DFT results

Calculations on Mn3As (010) (Cmcm, No. 63) with r2SCAN yield a surface energy of 0.82 J m-2.
Calculations on the (041) surface of Ca3Zn (Cmcm) with r2SCAN yield a surface energy of 0.53 J m-2.
Calculations on the (011) surface of Au3In (Pmmn) with r2SCAN (remark: perhaps lowered by a distortion) yield a surface energy of 0.65 J m-2.
Calculations on Ho2CdTe4 (100) (Fd-3m, No. 227) with r2SCAN yield a surface energy of 0.44 J m-2.